Calculations on Co₂PbSn₃ in Fmm2, #42 with HSE06 yield a lowest optical phonon frequency at Γ (imaginary shown as negative) of 89.23 cm-1.
With MVS, we obtain for Cr5Pt in Cmmm (remark: doubtful) a total magnetic moment per atom of 0.66 μB/atom.
With LDA (VWN), we obtain for rock-salt gallium mononitride a computed bandgap energy of 0.39 eV. Measurements on GaN (P63mc) find a band gap of 3.42 eV (direct).
Calculations on AlInGaBSbAs3 in Pm with r2SCAN yield a V/N of 23.0 Å3/atom.
Calculations on herzenbergite (stannous sulfide) (-2% equibiaxial strain in (100)) with PBEsol (remark: doubtful: it relaxed to a cell whose proportions differ from the given one's by over 8%) yield an elastic strain energy of 5.691 meV atom⁻¹ and a mean biaxial stress (tension positive) of -1.989 GPa.
Calculations on SrZn3S4 in P4/mmm with PBEsol yield a V/N of 19.1 Å3/atom.
Calculations on Cu3S2 in R32 with HSE06 yield a lowest optical phonon frequency at Γ (imaginary shown as negative) of 103.9 cm-1.
With rev-vdW-DF2, we obtain for NbSTe in P2/m, #10 a V/N of 23.3 Å3/atom.
Calculations on AuAsO4 in I-4 with r2SCAN yield a lowest optical phonon frequency at Γ (imaginary shown as negative) of 168.5 cm-1, an orientation-averaged phonon thermal conductivity at 300 K of 20.05 W/(m·K), a phonon thermal conductivity κph in the plane normal to c at 300 K of 26.41 W/(m·K), a lattice thermal conductivity in the c direction at 300 K of 7.348 W/(m·K) and a directionally averaged lattice thermal conductivity at 300 K without isotope scattering of 20.06 W/(m·K).
With r2SCAN, we obtain for CdSTe₃Zn₃ in Amm2, #38 a hole effective mass (harmonic mean over directions) of 0.259 mₑ, a frequency of the highest optical mode at Γ in the computed cell of 267.1 cm-1 and a mixing energy relative to CdZn₃S₄ and CdZn₃Te₄ in the Amm2 structure of 15.48 meV atom⁻¹.
With PBEsol, we obtain for Ce2TiAlO6 in R-3 a V/N of 11.2 Å3/atom.
With HSE06, we obtain for AgInSe₂SnTe₂ in P1, #1 a V/N of 32.3 Å3/atom.
With vdW-DF2, we obtain for Na2YAsO4 in P2/m an electron band mass of 0.48 mₑ.
With PBEsol, we obtain for In₂MgN₄Sn in I4̄2m, #121 a lowest optical phonon frequency at Γ (imaginary shown as negative) of 132.7 cm-1.
Calculations on Rh₂RuSc₃ in P3̄m1, #164 with PBEsol yield a density of 7.622 g/cm^3, an average distance from each atom to its closest neighbor of 2.742 angstrom, a cell length a of 4.494 angstrom, a unit cell dimension c of 5.503 angstrom, a mean separation ⟨d⟩ between rhodium and its 8 closest neighbors of 2.754 angstrom and a mean separation ⟨d⟩ between ruthenium and its 8 closest neighbors of 2.748 angstrom.
With TM, we obtain for BaFMgO₄P in C2/c, #15 an electron band mass of 0.45 mₑ.